Compound  System  Method  Remark  Result
HfO2:In (Pca2₁, 18.8% cation-site substitution, 4.69% of O sites vacant for charge balance)  at zero stress, single quasirandom Hf26In6O61 supercell without domain walls, tensor axes: 1 long axis, 3 along P (P = 0 in fluorite)  HSE06  not checked against measurements; the polar phase is strongly distorted; functionals disagree widely  piezoelectric modulus d33 1.2 pm/V; substrate-clamped piezoelectric response d33,f along c 0.35 pm/V
polar orthorhombic (Pca21) ZrO2 with Gd on 6.25% of the cation sites and compensating vacancies on 1.56% of the O sites  stress-free, one quasi-random Zr30Gd2O63 cell, single domain, axis 1 the long one and 3 along the polarization as counted from fluorite  r2SCAN+rVV10  not checked against measurements  piezoelectric modulus d33 -2.0 pm/V; piezoelectric modulus d31 0.2 pm/V; piezoelectric modulus d32 -3.9 pm/V; piezoelectric modulus d15 -0.4 pm/V; piezoelectric modulus d24 11.3 pm/V; substrate-clamped piezoelectric response d33,f along c -3.26 pm/V